[transition-state theory on PBEsol] a single Rh adatom at an A step (with a square microfacet) of Ru(0001) (remark: the same calculation in r2SCAN+rVV10 missed its lab check on barriers): Γ_hop per path on the terrace at 25 °C = 5500 s⁻¹, Γ_hop per path on the terrace at 100 °C = 330000 s⁻¹, Γ_hop per path on the terrace at 250 °C = 3.4e+07 s⁻¹, Γ_hop per path on the terrace at 400 °C = 4.4e+08 s⁻¹
[r2SCAN+rVV10] InF3(01-12), top In atom (originally bonded to 6 F) carrying 3 C2H5 (the surface has 3 F fewer), 1.17 nm² cell (remark: a ligand is more a radical than an anion; a state may be metastable; electrons also move or pair; its electronic state is in doubt): Bader charge of the In atom = 1.43 e, total ligand charge by Bader partitioning = -0.51 e, Δz of the In atom (positive outward) = 2.11 Å, shortest In–surface bond length = 2.22 Å, remaining back-bond count of the In atom to the surface = 2
[r2SCAN+rVV10] substrate-free brookite-type TiO2 film ((010) orientation, 8 cation layers), indexed on a 9.2 × 5.4 × 5.1 Å cell, bare (remark: not checked against measurements; the k-mesh can miss a band edge): E_vac − E_CBM(bulk) averaged over both faces = 4.72 eV
[RPBE on r2SCAN geometries] substitutional ruthenium on an titanium site in a-Ru50Ti50, mean over sites (remark: the same calculation in r2SCAN missed its lab check; a learned potential made the glass; only 1 site gave a value; sites were chosen for an easy hop of the host's atom): vacancy-hop activation energy relative to Ti self-diffusion (migration barrier difference minus binding energy) = 0.28 eV
[DD-r2SCAN] BN [F-43m], Co on B's site, in its lowest form at each charge (remark: not checked against measurements): relaxation volume in charge state -1 with the Fermi level at the valence band maximum = 10.0 Å³, relaxation volume for q = -1, EF at the CBM = 9.4 Å³, change in formation energy per unit tensile biaxial strain in the (001) plane for charge state -1 with the Fermi level at the valence band maximum = -401 meV/%, slope of defect formation energy vs. tensile strain, uniaxial stress along [110], charge -1, Fermi level at the valence band edge = -202 meV/%
[PBEsol on rescaled r2SCAN geometries] Ru2Si [No. 62], freestanding 0.99 nm thick membrane with (001) surface orientation, made, 16 atomic layers, both faces Si-terminated and cut 0.24 Å above the next Ru layer, 300 K, current along [010] (remark: not checked against measurements): ballistic conductance per unit width G/W = 9.13 G₀/nm, ballistic conductance normalised to cross-sectional area = 0.720 ×10¹⁵ S/m², conductance per unit cross section relative to bulk in the ballistic limit = 0.959, σ/σ_bulk (same constant τ) = 0.845
[r2SCAN+rVV10] adsorbed Au monomer at a type-B step (triangular microfacet) on Cu(111) (remark: this method missed its lab check on barriers): terrace migration energy for hopping, upper terrace = 0.057 eV, migration barrier along the step bottom, by hopping = 0.446 eV, descent saddle-point energy for the hop mechanism, relative to the upper-edge adsorption site = 0.446 eV, ES barrier for descent by hopping, E_saddle(step) − E_saddle(terrace) = 0.326 eV, step-descent barrier by exchange, from the upper step edge = 0.196 eV, Ehrlich–Schwoebel barrier for exchange (step-descent saddle energy minus terrace saddle energy) = 0.076 eV
[r2SCAN + spin-orbit coupling] Li3Au [No. 225], r2SCAN structure (remark: the lattice has imaginary phonons at 295 K in one or more functionals): Fermi velocity averaged over the Fermi surface = 8.93 ×10⁵ m/s
[ωB97M-V//ωB97X-D3(BJ)] gaseous AlMe(hfac)⁻, anion of: (hexafluoroacetylacetonato)(methyl)aluminium (remark: a ground state's spin is unsure): multiplicity of the most stable spin state = 1
[LAK on r2SCAN geometries] amorphous Ga-Zn oxide (Ga:Zn = 1:5), O atom (bonded to 1 Ga and 2 Zn; 2.72 Å from the defect) at an O vacancy (charge +2; the missing O was bonded to 1 Ga and 2 Zn; nearest metals Zn at 2.0 Å, Ga at 2.0 Å, Zn at 2.5 Å, Zn at 3.2 Å and Ga at 3.2 Å) (remark: such values missed their lab check; a learned potential made the glass): ¹⁷O C_Q = 4.07 MHz
[r²SCAN] low quartz (SiO2), Ir incorporated on the Si sublattice, in its lowest form at each charge (remark: the supercell may bias an open shell's anisotropy; not checked against measurements): lowest principal value of the elastic dipole tensor for q = -1, EF = E_VBM (positive = expansive) = -4.7 eV, middle eigenvalue of the elastic dipole tensor, charge state -1, EF at the valence band maximum (positive for lattice expansion) = 6.1 eV, largest elastic dipole eigenvalue at charge -1, Fermi energy at the valence-band maximum (positive if the lattice expands) = 9.2 eV
[PBEsol on HSE06 geometries] wurtzite AlN [No. 186], P incorporated on the Al sublattice, charge +1, spin 1/2, about Cs symmetry, nucleus: P with 4 N at 1.75 to 1.84 Å, part of the defect and with the most spin (remark: this charge is never the stable one; the isotropic part lacks core polarization; in a test radical the isotropic part was over 25% off the all-electron value): isotropic ³¹P hyperfine coupling constant = 1034 MHz, dipolar ³¹P hyperfine coupling T (A∥ = A_iso + 2T) = 94.3 MHz
[r2SCAN + transition-state theory with r2SCAN vibrations] LuSi [No. 63], 0.2 at.% excess Si (remark: this method missed its lab check on diffusion in compounds; a lower path may exist): local Arrhenius slope −kB ∂ln D/∂(1/T) at 300 °C for net-transport, non-tracer D of whole formula units along c = 3.01 eV, log10 of the mass-transport (not tracer) diffusion coefficient of whole formula units in cm²/s at 100 °C along the c axis = -43.1, log10 of the mass-transport (not tracer) diffusion coefficient of whole formula units in cm²/s at 300 °C along the c axis = -29.0, log10 of the mass-transport (not tracer) diffusion coefficient of whole formula units in cm²/s at 400 °C along the c axis = -25.0, frequency factor D0 for net mass transport of complete formula units along [001], not tracer diffusion = 0.003 cm²/s, c-axis activation volume for net diffusive transport of whole formula units (not tracer diffusion) = 0.50 atomic volumes
[r2SCAN ΔSCF on r2SCAN+rVV10 geometries] bare a-InGaZnO4 surface, surface O atom (bonded to H, Ga and In; donating an H bond to O; 0.3 Å below the adsorbate-free surface's top heavy atom) beside reacted HBr (split into Br (on Zn) and H (on O)), coverage 0.86 per nm² (remark: its lab check passed, but had no case like this; one small patch, and a learned potential made the glass; other products may be lower): oxygen 1s ionisation energy referred to the adsorbate-free surface's vacuum level after calibration against a single measured line = 538.31 eV, O 1s relative binding energy (substrate line set to zero) = 2.27 eV, O 1s BE shift from the substrate line (initial-state part only) = 1.36 eV, O 1s core-level shift from the substrate line (final-state part only) = 0.91 eV
[optB88-vdW//r2SCAN+rVV10] OH-terminated amorphous Ta2O5 (4.7 OH nm⁻²), reaction O-H* + HfCl4 → O-HfCl3* + HCl at a full inhibitor layer of bis(dimethylamino)dimethylsilane (bound by SiMe2(NMe2)2 + H* → SiC4H12N* + C2H7N; 3.1 per nm²), 1.27 nm² cell (remark: not checked against measurements; an unconfirmed saddle; one patch of a glass that a learned potential made; the slab has a lower form): transition-state energy referenced to the reactants at infinite separation = 0.90 eV, energy barrier with respect to the adsorbed state = 1.49 eV, shift of the transition-state energy by the inhibitor, inhibited less uninhibited surface, each at its best site = 2.24 eV
[r2SCAN-D4//ωB97X-D3(BJ)] gas-phase dissociative electron attachment e⁻ + Ru(allyl)Cl(CO) → Ru(allyl)(CO) + Cl⁻ (remark: not checked against measurements): reaction threshold energy from thermochemistry at 0 K = 0.59 eV